{"formula": "Zr₂Si (dizirconium silicide)", "sg": "I4/mcm", "case": "randomly distributed Zr vacancies, 6.2 per 100 lattice sites, i.e. 9% of the Zr sublattice, ferromagnetic initialization, static lattice, directionally averaged, two-current model", "xc": "PBEsol + Kubo-Greenwood", "remark": "spin mixing could raise it; from only one cell; not fully relaxed; relaxed without spin", "ρ_res [micro-ohm cm]": 135, "specific residual resistivity of the defects ρ0/c [μΩ cm per % of sites]": 22}
{"formula": "amorphous oxide of In and Ga in the atomic ratio 2:1", "case": "O atom (bonded to 4 In at 2.13 to 2.27 Å), melt-quench model no. 3, without defects", "xc": "HSE06 on r2SCAN geometries", "remark": "such values missed their lab check; a learned potential made the glass; the sign means little, as η is near 1", "¹⁷O quadrupolar coupling constant C_Q [MHz]": 2.93}
{"formula": "aqueous cleavage of the Si-Si bond of SiH(OSiH3)2-SiH3 (a cluster model of silicon's native oxide) by HF2⁻ with NH4⁺", "case": "1 M pre-complexed etchant, +3 explicit H2O, associative route, alternative to the lowest route found", "xc": "PBE0-D3(BJ)/SMD//B3LYP-D4", "remark": "this method missed its lab check", "Δ‡G at 25 °C (greatest increase from the reactants or any preceding local minimum) [kJ mol⁻¹]": 79.9}
{"formula": "amorphous In-Ga-Zn oxide (In:Ga:Zn = 3:1:1)", "case": "O atom (bonded to 3 In at 2.08 to 2.26 Å), defect-free, quenched sample 5", "xc": "HSE06 on r2SCAN geometries", "remark": "such values missed their lab check; a learned potential made the glass", "¹⁷O quadrupolar coupling constant C_Q [MHz]": -4.24}